Computed values

HSE06 ΔSCF on r²SCAN geometries predicts that a Ga atom (with a share of the trapped electrons; neighbours O at 1.81, 1.84, 1.85 and 1.85 Å; nearest metal Ga at 2.80 Å; 2.34 Å from the defect) at an O vacancy (charge 0; the missing O was bonded to 2 Ga and 2 Zn; nearest metals Zn at 1.6 Å, Ga at 1.6 Å, Zn at 2.2 Å, Ga at 2.3 Å and Ga at 3.2 Å) in Ga-Zn-O in the amorphous phase (Ga:Zn at. ratio 5:1) (remark: not checked against measurements; a learned potential made the glass) has a Ga 2p core-level binding energy shift relative to the Ga average in the defect-free film of 0.31 eV.

HSE06 (relaxed in HSE06) predicts that substitutional Cl at the O site in amorphous InGaZnO4 (O site with Ga, Zn and In neighbors at 1.86, 1.97 and 2.21 Å in the pristine host, Fermi level at the CBM, relative to ½Cl2 and ½O2) (remark: a learned potential made the glass; not checked against measurements; one site in one model) has a defect formation energy E^f[X^q] for q = +1 of 2.25 eV.